DFT results

crystal	theory	heat of formation [eV atom⁻¹]	measured
A15 trimolybdenum silicide	optB86b-vdW	-0.31	formation enthalpy = -116.5 kJ/mol (cubic)